DFT results

- Cl impurity in the Σ27 (115)/[1-10] symmetrical tilt grain boundary of fcc Cu, substitutional at a Cu site 2.0 Å from the GB plane, one solute per 1.00 nm²: r2SCAN (remark: this method missed its lab check) E_seg relative to a substitutional site in bulk Cu (negative if bound) -0.49 eV